At the r2SCAN+rVV10 level, CdSnSbAs [Cc] (T = 300 K) shows a frequency ω at which the normalized cumulative κL of 100 nm grains reaches 50% of 41 cm^-1 and a frequency ω at which the normalized cumulative κL of 100 nm grains reaches 90% of 98 cm^-1.
According to r2SCAN and r2SCAN+rVV10, GeO₂N [Pm] (remark: signs depend on the cell's orientation) has an ionic contribution to the clamped EO tensor element r11 of 0.30 pm/V, an ionic contribution to the clamped EO tensor element r31 of -0.84 pm/V, an ionic contribution to the clamped EO tensor element r33 of 0.64 pm/V, an ionic contribution to the clamped EO tensor element r62 of -0.37 pm/V, an ionic contribution to the clamped EO tensor element r13 of -0.36 pm/V and an ionic contribution to the clamped EO tensor element r21 of -0.02 pm/V.
According to r2SCAN+rVV10, Pb₂Ti₃O₈ [C2/m] has a formation energy relative to the convex hull of 39 meV/atom, a cohesive energy of 6.11 eV/atom, a mass per unit volume of 6.43 g/cm³ and a spin-orbit-corrected formation energy per atom of -2.697 eV/atom.
According to r2SCAN+rVV10, Rb₂CuBr₂Cl₂ [Cmce] (T = 300 K) has a 3rd-order/2nd-order force ratio in percent for thermal displacements with classical statistics of 26, a four-phonon percentage of the total scattering rate of heat-carrying phonons of 18 and a percentage of lattice thermal conductivity from wave-like tunnelling of 15.
At the r2SCAN+U level, Sr3Ni2O6 [R-3c] shows a 1D u_rms(Sr) at 298 K of 0.072 angstrom, a 1D u_rms(Ni) at 298 K of 0.067 angstrom and a 1D u_rms(O) at 298 K of 0.076 angstrom.
According to r2SCAN+rVV10, Ir(SO₄)₂ [C2/m] has a heat of formation of -1.1 eV/atom.
At the HSE06 + spin-orbit coupling level, In₂Sn₃S₇ [P2₁/m] shows a σ/τ (undoped, best-conducting axis, 600 K) of 0.00053 ×10¹⁸ per Ω m s, a σ/τ (undoped, best-conducting axis, 900 K) of 0.026 ×10¹⁸ per Ω m s, an undoped conductivity-to-relaxation-time ratio in the second most conductive principal direction at 600 K of 0.00029 ×10¹⁸ per Ω m s, an undoped conductivity-to-relaxation-time ratio in the second most conductive principal direction at 900 K of 0.011 ×10¹⁸ per Ω m s, a relaxation-time-normalized conductivity at 600 K (undoped, third-highest principal value) of 0.00021 ×10¹⁸ per Ω m s and a relaxation-time-normalized conductivity at 900 K (undoped, third-highest principal value) of 0.0077 ×10¹⁸ per Ω m s.
At the r2SCAN level, PbFCl-type SrBrF (T = 600 K) shows a frequency below which phonons contribute 50% of κL of 66 cm^-1 and a frequency below which phonons contribute 90% of κL of 156 cm^-1.